Computed values

Task: estimate the r2SCAN on r2SCAN+rVV10 geometries result for an unsupported (111) nanosheet comprising 6 cationic layers of orthorhombic Pca21-HfO2 (polar c axis, 1 OH⁻ and 1 H⁺ on the positive and negative faces respectively, doping 2 Y_Hf and 1 O vacancy per 45 Å², dopants at the positive-face surface cation layer) (remark: not checked against measurements; includes a lasting rearrangement of the host).
Answer: doping reaction energy (reactant: bixbyite Y2O3, by-product: monoclinic HfO2) -0.897 eV per Y

Q: What does PBEsol on r2SCAN+rVV10 geometries give for an unsupported (111) nanosheet comprising 6 cationic layers of orthorhombic Pca21-ZrO2 (P ∥ c, 1 × (OH⁻ at +P, H⁺ at −P), 2 Y_Zr + 1 V_O per 46 Å² cell, dopants in the −P surface cation layer) (remark: not checked against measurements; includes a lasting rearrangement of the host)?
A: The doping reaction energy (reactant: bixbyite Y2O3, by-product: monoclinic ZrO2) is -0.407 eV per Y.

Q: What does LDA on r2SCAN+rVV10 geometries give for an unsupported (101) nanosheet comprising 6 cationic layers of t-Hf0.5Zr0.5O2 (P42/nmc) (indexed on a 3.6 × 3.6 × 5.2 Å cell, Hf and Zr in alternate planes, 1×2 cell, bare, doped with 2 Y for Hf and 1 O vacancy per 90 Å² cell, dopants in the outermost cation layer at the face with the lower vacuum level before doping) (remark: not checked against measurements; the doped film is only metastable)?
A: The doping reaction energy (reactant: bixbyite Y2O3, by-product: monoclinic HfO2) is -0.911 eV per Y and the ΔE_vac(doped) − ΔE_vac(undoped), both taken as the originally higher-E_vac face minus the originally lower one is 0.37 eV.